Computed values

When the (100) surface of CoFe (space group Cmmm) (7.1 Å film) is calculated with EAM (force field), the surface energy is 2.00 J m-2.